DFT results

Within r2SCAN+rVV10 with HSE06 band edges, the R3̄c Al₂O₃ (0001)/P4₁2₁2 SiO₂ (101) interface, fit 2 is found to have a valence band offset E_v(film) − E_v(substrate) of 0.907 eV and a conduction band offset E_c(film) − E_c(substrate) of 1.55 eV.

the P4₂/mnm MgF₂ (110)/Fm3̄m Mg₂Sn (110) interface, fit 2 was studied in r2SCAN+rVV10 with HSE06 band edges, where its valence band offset E_v(film) − E_v(substrate) equals -7.63 eV and its conduction band offset E_c(film) − E_c(substrate) equals 1.96 eV.

Within r2SCAN+rVV10 with HSE06 band edges, the R3̄m KLuS₂ (0001)/Fm3̄m ThO₂ (111) interface is found to have a valence band offset E_v(film) − E_v(substrate) of 4.64 eV and a conduction band offset E_c(film) − E_c(substrate) of 1.89 eV.

the Fm3̄m Li₂O (111)/I4/mmm Bi₂O₂Se (112) interface was studied in r2SCAN+rVV10 with HSE06 band edges, where its valence band offset E_v(film) − E_v(substrate) equals -0.866 eV and its conduction band offset E_c(film) − E_c(substrate) equals 4.85 eV.

Within r2SCAN+rVV10 with HSE06 band edges, the Fm3̄m LiCl (100)/I4/mmm OsAl₂ (001) interface is found to have a valence band offset E_v(film) − E_v(substrate) of -4.35 eV and a conduction band offset E_c(film) − E_c(substrate) of 2.50 eV.

the Fm3̄m ZrO₂ (111)/R3̄m GaGeTe (0001) interface was studied in r2SCAN+rVV10 with HSE06 band edges, where its valence band offset E_v(film) − E_v(substrate) equals -3.33 eV and its conduction band offset E_c(film) − E_c(substrate) equals 0.859 eV.

Within r2SCAN+rVV10 with HSE06 band edges, the Fm3̄m CaO (100)/Cmce P (010) interface is found to have a valence band offset E_v(film) − E_v(substrate) of -0.937 eV and a conduction band offset E_c(film) − E_c(substrate) of 3.98 eV.

When the interface of AlP with Si is measured, the valence band offset is 1.35 eV (Si's edge is the higher). Within r2SCAN+rVV10 with HSE06 band edges, the F4̄3m AlP (110)/Fd3̄m Si (110) interface is found to have a valence band offset E_v(film) − E_v(substrate) of -1.14 eV and a conduction band offset E_c(film) − E_c(substrate) of 0.00983 eV.

the F4̄3m CdS (110)/P3̄m1 Ba₃MgNb₂O₉ (112̄0) interface was studied in r2SCAN+rVV10 with HSE06 band edges, where its valence band offset E_v(film) − E_v(substrate) equals 1.37 eV and its conduction band offset E_c(film) − E_c(substrate) equals -0.776 eV.

Within r2SCAN+rVV10 with HSE06 band edges, P21/m ZrS3(001) on Fd-3m Y2Ti2O7(110) is found to have a valence band offset E_v(film) − E_v(substrate) of 0.128 eV and a conduction band offset E_c(film) − E_c(substrate) of -2.41 eV.

Within r2SCAN+rVV10 with HSE06 band edges, the F4̄3m InAs (100)/Pnma MoO₃ (100) interface is found to have a valence band offset E_v(film) − E_v(substrate) of 2.94 eV and a conduction band offset E_c(film) − E_c(substrate) of 0.0270 eV.

Within r2SCAN+rVV10 with HSE06 band edges, the Fm3̄m CaF₂ (110)/Fm3̄m KF (100) interface, fit 2 is found to have a valence band offset E_v(film) − E_v(substrate) of -0.487 eV and a conduction band offset E_c(film) − E_c(substrate) of 0.606 eV.

Within r2SCAN+rVV10 with HSE06 band edges, the Pm3̄m TlCl (100)/P4/nmm WO₃ (001) interface is found to have a valence band offset E_v(film) − E_v(substrate) of 1.99 eV and a conduction band offset E_c(film) − E_c(substrate) of 2.60 eV.

the Fm3̄m SrO (100)/P3₁21 Te (101̄0) interface, fit 2 was studied in r2SCAN+rVV10 with HSE06 band edges, where its valence band offset E_v(film) − E_v(substrate) equals -1.42 eV and its conduction band offset E_c(film) − E_c(substrate) equals 2.95 eV.

the P4₂/mnm ZnF₂ (100)/R3̄m KLuS₂ (101̄1) interface was studied in r2SCAN+rVV10 with HSE06 band edges, where its valence band offset E_v(film) − E_v(substrate) equals -3.23 eV and its conduction band offset E_c(film) − E_c(substrate) equals -0.361 eV.

the F4̄3m VFeSb (100)/Cmce LaOS (201) interface was studied in r2SCAN+rVV10 with HSE06 band edges, where its valence band offset E_v(film) − E_v(substrate) equals 0.00765 eV and its conduction band offset E_c(film) − E_c(substrate) equals -1.06 eV.

Within r2SCAN+rVV10 with HSE06 band edges, the P3̄m1 Mg₃Sb₂ (0001)/Pnma Sb₂S₃ (100) interface is found to have a valence band offset E_v(film) − E_v(substrate) of 1.41 eV and a conduction band offset E_c(film) − E_c(substrate) of 0.144 eV.

Within r2SCAN+rVV10 with HSE06 band edges, the Fm3̄m Xe (110)/I4̄2d AgInSe₂ (110) interface is found to have a valence band offset E_v(film) − E_v(substrate) of -2.46 eV and a conduction band offset E_c(film) − E_c(substrate) of 3.63 eV.

Within r2SCAN+rVV10 with HSE06 band edges, Fm-3m NaBr(100) on Fd-3m ZnRh2O4(100) is found to have a valence band offset E_v(film) − E_v(substrate) of -1.31 eV and a conduction band offset E_c(film) − E_c(substrate) of 1.09 eV.

Within r2SCAN+rVV10 with HSE06 band edges, the Fm3̄m Ar (110)/F4̄3m BeS (110) interface is found to have a valence band offset E_v(film) − E_v(substrate) of -3.87 eV and a conduction band offset E_c(film) − E_c(substrate) of 2.47 eV.

the Fm3̄m BaF₂ (111)/Fm3̄m PbSe (100) interface, fit 4 was studied in r2SCAN+rVV10 with HSE06 band edges, where its valence band offset E_v(film) − E_v(substrate) equals -4.97 eV and its conduction band offset E_c(film) − E_c(substrate) equals 3.55 eV.

the I4₁/amd SrCu₂O₂ (100)/4H SiC (112̄0) interface was studied in r2SCAN+rVV10 with HSE06 band edges, where its valence band offset E_v(film) − E_v(substrate) equals -0.831 eV and its conduction band offset E_c(film) − E_c(substrate) equals -0.880 eV.

Within r2SCAN+rVV10 with HSE06 band edges, I41/amd TiO2(112) on Pa-3 RuS2(100) is found to have a valence band offset E_v(film) − E_v(substrate) of -2.23 eV and a conduction band offset E_c(film) − E_c(substrate) of -0.390 eV.

the I4₁/a BaWO₄ (001)/F4̄3m GaP (100) interface, fit 2 was studied in r2SCAN+rVV10 with HSE06 band edges, where its valence band offset E_v(film) − E_v(substrate) equals -4.45 eV and its conduction band offset E_c(film) − E_c(substrate) equals -0.445 eV.